First-principles data

crystal; symmetry; system; functional; remark; result
2H-WS2; P63/mmc; N on S's site, net spin 1 μB at charge 0 and 0 μB at charge -1; r2SCAN; "depends on the cell's size; from an extrapolated curve; such barriers missed their lab check, and real ones can be far lower"; E_b,p (classical, CC diagram, q = -1 before capture) 0.26 eV
Si (silicon); -; In_Si–Sn_Si center, net magnetization 1 μB (q = 0), 0 μB (q = -1); DD-r2SCAN; "the pair isn't bound at some charges; from an extrapolated curve; such barriers missed their lab check, and real ones can be far lower"; "classical thermal barrier for electron capture from the 1D configuration-coordinate model, starting charge state 0 0.67 eV; E_b,p (classical, CC diagram, q = -1 before capture) 0.18 eV"
monoclinic hafnium oxide; -; Ba_Hf–Ta_Hf center, net magnetization 1 μB (q = +2), 0 μB (q = +1); HSE06; "the host also self-traps holes; from an extrapolated curve; such barriers missed their lab check, and real ones can be far lower"; "E_b,p (classical, CC diagram, q = +1 before capture) 0.08 eV; nonradiative hole capture barrier in the Marcus approximation, charge state +1 before capture 0.11 eV"
low quartz (silica); -; Al_Si–As_Si center, net magnetization 1 μB (q = -1), 0 μB (q = -2); HSE06; "one charge is never the lowest (negative U); the pair isn't bound at some charges; such barriers missed their lab check, and real ones can be far lower"; "classical thermal barrier for electron capture from the 1D configuration-coordinate model, starting charge state -1 0.04 eV; nonradiative electron capture barrier in the Marcus approximation, charge state -1 before capture 0.07 eV; nonradiative hole capture barrier in the Marcus approximation, charge state -2 before capture 1.94 eV"
4H-silicon carbide; P63mc; Mg_Si–Si_C center, on the quasi-cubic site of C and the quasi-cubic site of Si, net spin 1 μB at charge +3 and 2 μB at charge +2; HSE06; "it has rearranged away from the named sites; one charge is never the lowest (negative U); one vibration describes it poorly; from an extrapolated curve; such barriers missed their lab check, and real ones can be far lower"; E_b,p (classical, CC diagram, q = +2 before capture) 0.76 eV
HfSiO4; I41/amd; Fe on Hf's site, net spin 7 μB at charge +1 and 6 μB at charge 0, in a metastable form at charge +1; HSE06; "the spin is unsure; from an extrapolated curve; such barriers missed their lab check, and real ones can be far lower"; "E_b,p (classical, CC diagram, q = 0 before capture) 0.15 eV; nonradiative hole capture barrier in the Marcus approximation, charge state 0 before capture 0.17 eV"
bixbyite indium oxide; Ia-3; N_i, net magnetization 2 μB (q = +1), 1 μB (q = 0); r2SCAN; "from an extrapolated curve; such barriers missed their lab check, and real ones can be far lower"; "classical thermal barrier for electron capture from the 1D configuration-coordinate model, starting charge state +1 0.20 eV; nonradiative electron capture barrier in the Marcus approximation, charge state +1 before capture 0.19 eV"
MgO (magnesium oxide); -; Co_Mg, spin-polarized, total moment 0 μB at charge state +1 and 1 μB at charge state 0, not the lowest-energy structure but a metastable one at charge state 0; r2SCAN; "the spin is unsure; a lower electronic state was found; a real capture probably passes through an excited state; from an extrapolated curve; such barriers missed their lab check, and real ones can be far lower"; classical thermal barrier for electron capture from the 1D configuration-coordinate model, starting charge state +1 0.64 eV
beta-silicon nitride; -; O_N–V_N center, 3-fold Si-coordinated N site (mean distance 1.73 Å) and 3-fold Si-coordinated N site (mean distance 1.74 Å), total magnetic moment 0 μB for q = -2 and 1 μB for q = -3; DD-r2SCAN; such barriers missed their lab check, and real ones can be far lower; "classical thermal barrier for electron capture from the 1D configuration-coordinate model, starting charge state -2 0.03 eV; nonradiative electron capture barrier in the Marcus approximation, charge state -2 before capture 0.02 eV"
β-gallium oxide; C2/m; S_O–V_Ga center, 4 O around the Ga site (mean 1.84 Å) and 3 Ga around the O site (mean 1.91 Å), M = 0 μ_B for charge -1, 1 μ_B for charge -2, charge -1 in its metastable form; HISS; "the same atoms are lower as another defect; a lower electronic state was found; one charge is never the lowest (negative U); one vibration describes it poorly; such barriers missed their lab check, and real ones can be far lower"; classical thermal barrier for electron capture from the 1D configuration-coordinate model, starting charge state -1 0.29 eV
GaN (gallium nitride); -; In_Ga–V_Ga center, net magnetization 2 μB (q = +1), 3 μB (q = 0); HISS; "the same atoms are lower as another defect; may be a broken-symmetry spin state; the spin is unsure; the carrier changes its orbital on the way; such barriers missed their lab check, and real ones can be far lower"; "E_b,p (classical, CC diagram, q = 0 before capture) 0.11 eV; nonradiative hole capture barrier in the Marcus approximation, charge state 0 before capture 0.14 eV"
monoclinic zirconia; P21/c; N_O, O site with 3 Zr ligands, mean bond length 2.09 Å, net spin moment 1 μB when the charge is +2 and 0 μB when it is +1, metastable geometry at charge +2; HSE06; "one charge is never the lowest (negative U); the host also self-traps holes; such barriers missed their lab check, and real ones can be far lower"; "E_b,p (classical, CC diagram, q = +1 before capture) 0.03 eV; nonradiative hole capture barrier in the Marcus approximation, charge state +1 before capture 0.03 eV"
rhombohedral LaAlO3; R-3c; vacancy of Al, net spin 1 μB at charge 0 and 0 μB at charge -1; HISS; "the same atoms are lower as another defect; one charge is never the lowest (negative U); such barriers missed their lab check, and real ones can be far lower"; "classical thermal barrier for electron capture from the 1D configuration-coordinate model, starting charge state 0 2.03 eV; nonradiative electron capture barrier in the Marcus approximation, charge state 0 before capture 1.21 eV; E_b,p (classical, CC diagram, q = -1 before capture) 0.00 eV; nonradiative hole capture barrier in the Marcus approximation, charge state -1 before capture 0.00 eV"
wurtzite ZnO; P63mc; Mg on Zn's site next to a vacancy of O, net spin 0 μB at charge +2 and 1 μB at charge +1; DD-r2SCAN; "one charge is never the lowest (negative U); the pair isn't bound at some charges; from an extrapolated curve; such barriers missed their lab check, and real ones can be far lower"; "classical thermal barrier for electron capture from the 1D configuration-coordinate model, starting charge state +2 0.01 eV; nonradiative electron capture barrier in the Marcus approximation, charge state +2 before capture 0.03 eV; nonradiative hole capture barrier in the Marcus approximation, charge state +1 before capture 0.38 eV"
cubic diamond (carbon); -; Zr_C, net magnetization 1 μB (q = +1), 0 μB (q = 0); r2SCAN; such barriers missed their lab check, and real ones can be far lower; "E_b,p (classical, CC diagram, q = 0 before capture) 0.01 eV; nonradiative hole capture barrier in the Marcus approximation, charge state 0 before capture 0.01 eV"
alpha-quartz germanium dioxide; -; Al_Ge, net magnetization 1 μB (q = 0), 0 μB (q = -1); r2SCAN; "from an extrapolated curve; such barriers missed their lab check, and real ones can be far lower"; "E_b,p (classical, CC diagram, q = -1 before capture) 0.05 eV; nonradiative hole capture barrier in the Marcus approximation, charge state -1 before capture 0.02 eV"
zinc-blende GaAs; F-43m; Ga on As's site next to interstitial H, net spin 0 μB at charge +1 and 1 μB at charge 0; DD-r2SCAN; "the spin is unsure; from an extrapolated curve; such barriers missed their lab check, and real ones can be far lower"; "classical thermal barrier for electron capture from the 1D configuration-coordinate model, starting charge state +1 0.29 eV; E_b,p (classical, CC diagram, q = 0 before capture) 0.00 eV"
α-alumina; R-3c; Al_i, net magnetization 1 μB (q = +2), 0 μB (q = +1); HISS; "one charge is never the lowest (negative U); from an extrapolated curve; such barriers missed their lab check, and real ones can be far lower"; classical thermal barrier for electron capture from the 1D configuration-coordinate model, starting charge state +2 0.03 eV
cubic Y2O3; Ia-3; Sb on Y's site, on the Y site with 6 O neighbours at a mean 2.28 Å, net spin 0 μB at charge +2 and 1 μB at charge +1; DD-r2SCAN; "one charge is never the lowest (negative U); the host also self-traps holes; such barriers missed their lab check, and real ones can be far lower"; "E_b,p (classical, CC diagram, q = +1 before capture) 0.97 eV; nonradiative hole capture barrier in the Marcus approximation, charge state +1 before capture 1.23 eV"
hexagonal boron nitride; -; V_N, net magnetization 1 μB (q = 0), 0 μB (q = -1); r2SCAN; such barriers missed their lab check, and real ones can be far lower; "classical thermal barrier for electron capture from the 1D configuration-coordinate model, starting charge state 0 0.14 eV; nonradiative electron capture barrier in the Marcus approximation, charge state 0 before capture 0.05 eV"
diamond-cubic Ge; Fd-3m; In on Ge's site next to In on Ge's site, net spin 1 μB at charge -1 and 0 μB at charge -2; HSE06; "the pair isn't bound at some charges; such barriers missed their lab check, and real ones can be far lower"; "classical thermal barrier for electron capture from the 1D configuration-coordinate model, starting charge state -1 0.00 eV; nonradiative electron capture barrier in the Marcus approximation, charge state -1 before capture 0.00 eV; nonradiative hole capture barrier in the Marcus approximation, charge state -2 before capture 0.33 eV"
ordered Hf0.5Zr0.5O2; Pc; C_O–H_i center, O site, CN = 1 Hf + 2 Zr, ⟨d⟩ = 2.11 Å, M = 0 μB (q = +3) and 1 μB (q = +2), metastable geometry for q = +2; HISS; "it has rearranged away from the named sites; one charge is never the lowest (negative U); the carrier changes its orbital on the way; the host also self-traps holes; such barriers missed their lab check, and real ones can be far lower"; "E_b,p (classical, CC diagram, q = +2 before capture) 0.17 eV; nonradiative hole capture barrier in the Marcus approximation, charge state +2 before capture 0.09 eV"
InGaZnO4 (IGZO); P2/m; F_i–F_i center, no cation disorder, net spin moment 1 μB in charge state -1 and 0 μB in charge state -2, charge state -2 being a metastable configuration; HISS; "one charge is never the lowest (negative U); such barriers missed their lab check, and real ones can be far lower"; "classical thermal barrier for electron capture from the 1D configuration-coordinate model, starting charge state -1 0.01 eV; nonradiative electron capture barrier in the Marcus approximation, charge state -1 before capture 0.01 eV; nonradiative hole capture barrier in the Marcus approximation, charge state -2 before capture 0.17 eV"
zinc-blende AlAs; F-43m; Ti on Al's site, net spin 1 μB at charge 0 and 2 μB at charge -1; HISS; such barriers missed their lab check, and real ones can be far lower; "classical thermal barrier for electron capture from the 1D configuration-coordinate model, starting charge state 0 0.41 eV; nonradiative electron capture barrier in the Marcus approximation, charge state 0 before capture 0.36 eV"
c-boron arsenide; -; Mn_B, net magnetization 3 μB (q = +1), 4 μB (q = 0); r2SCAN; "may be a broken-symmetry spin state; such barriers missed their lab check, and real ones can be far lower"; "E_b,p (classical, CC diagram, q = 0 before capture) 0.00 eV; nonradiative hole capture barrier in the Marcus approximation, charge state 0 before capture 0.00 eV"
InP (indium phosphide); -; Mn_In, net magnetization 4 μB (q = 0), 5 μB (q = -1); HSE06; "depends on the cell's size; from an extrapolated curve; such barriers missed their lab check, and real ones can be far lower"; "classical thermal barrier for electron capture from the 1D configuration-coordinate model, starting charge state 0 2.15 eV; E_b,p (classical, CC diagram, q = -1 before capture) 0.05 eV"
zinc-blende CdTe; F-43m; Sb on Cd's site, net spin 1 μB at charge +2 and 0 μB at charge +1; HSE06; "from an extrapolated curve; such barriers missed their lab check, and real ones can be far lower"; classical thermal barrier for electron capture from the 1D configuration-coordinate model, starting charge state +2 1.20 eV
wurtzite AlN; P63mc; Mo on Al's site, net spin 3 μB at charge 0 and 4 μB at charge -1, in a metastable form at charge 0; HSE06; such barriers missed their lab check, and real ones can be far lower; "classical thermal barrier for electron capture from the 1D configuration-coordinate model, starting charge state 0 0.14 eV; nonradiative electron capture barrier in the Marcus approximation, charge state 0 before capture 0.12 eV"